DFT results

Calculations on NiAs-type VS (space group P63/mmc) (at 10 GPa) with r2SCAN yield a DOS within ~0.2 eV of E_F of 0.666 states/eV per atom and an average v_F of 3.962 10⁵ m/s.